We ran r²SCAN on P substituting for S (site 4 of 5) in MgZn5S5Se (R3m) (1 in 20) (remark: doubtful: the moment doesn't fit the electron count, so bands are partly filled on this k-mesh) and found that its net μ$_{spin}$ per cell is 0.780 μB and its maximum spin magnetic moment on a single atom is 0.344 μB.

When a neutral carbon-site vacancy (6-fold site) in orthorhombic Y$_2$FeC$_4$ (Ibam) (supercell of 28 atoms) is calculated with PBEsol+DMFT, the maximum long-time d-shell magnetic moment in the paramagnetic phase is 0.230 μB and the maximum short-time (τ = 0) d-shell moment is 1.747 μB.

When a neutral germanium-site vacancy (site 3 of 6) in triclinic ordered Ge$_{0.75}$Si$_{0.25}$ (P$\bar{1}$) (supercell size: 32 atoms, chemical potential limit: Si-rich) is calculated with DFT-LDA (remark: doubtful: it includes the strain energy of another functional's geometry), the ΔE$_f$ is 2.4 eV.

We ran LAK on a neutral silicon-site vacancy (site 4 of 4) in tetragonal ordered Sn$_{0.0625}$Si$_{0.4375}$Ge$_{0.5}$ (P$\bar{4}$2m) (32-atom simulation cell, with respect to the elemental phases) (remark: doubtful: it includes the strain energy of another functional's geometry) and found that its ΔE$_f$ is 2.9 eV.

When Mg2ZnO3 (Cmmm) is calculated with HSE, the calculated largest eigenvalue gap in the neighborhood of the Fermi level is 4.032 eV and the calculated HOMO-LUMO gap is 4.032 eV.

We ran rVV10 on monoclinic ordered In$_{0.25}$Ga$_{0.75}$Se (P2/m) and found that its min. optical phonon freq. at Γ (imag. as negative) is 16.41 cm⁻¹.

When Y3Cu2Al (P4/mmm) is calculated with SevenNet-0 (machine-learned potential), the E$_f$ is -0.3 eV per atom.

We ran r2SCAN+D3(BJ) on monoclinic ZrICl (C2/m) and found that its E$_f$ is -1.6 eV per atom.